Computed values

We ran DFT (PBEsol) on hexagonal ZrVN2 in #174 and found that its lowest ω_opt(Γ) (< 0 if imaginary) is 182.4 cm^-1, its phonon-limited in-plane resistivity ρ_ab at 300 K is 79.17 μΩ cm, its e-ph resistivity at 300 K (I ∥ c) is 94.78 μΩ cm, its electron-phonon coupling constant λ is 0.448 and its electron mean free path at 300 K is 3.052 nm.